Computed values

SrY₃Mg₄ intermetallic (P4/mmm, No. 123) | hybrid DFT (HSE06) | volume 29.8 Å³ per atom
MnFe2Al3 (Cmmm), at 2 GPa | DFT (PBEsol) | net moment 0.52 μB per atom
Mn2Ti2CSi2 (I4/mmm), on the lattice of Mn2Zr2CSi2 | hybrid DFT (HSE06) | net moment 1.13 μB per atom
GeTiO₃ (P4mm, No. 99), at 12 GPa | SCAN (remark: doubtful) | mean electron mass 0.98 electron masses
PbZn4S5 (I-4m2) | DFT (PBEsol) (remark: doubtful) | hole mass (harmonic mean over directions) 0.387 m_e
Cs₂TlRhCl₆ (cesium thallium rhodium chloride) (Fm3̄m, No. 225) | DFT (PBEsol) (remark: without LO-TO splitting) | top optical phonon 309 cm⁻¹
Ti₃Se₄ (titanium selenide) (C2/m, No. 12), +1.5% uniaxial deformation along [001], cell otherwise fixed | DFT (PBEsol) | density of states within about 0.2 eV of the Fermi level 0.843 states/eV per atom | spin polarisation near the Fermi level 5.86 % | largest spin moment on one atom 0.105 μB | energy relative to the unstrained cell 1.442 meV/atom | uniaxial stress, positive in tension 1.875 GPa
Sb₂SeS₂, sheet, both in-plane lattice constants changed by -1.5% | DFT (PBEsol) | mean electron mass 0.19 electron masses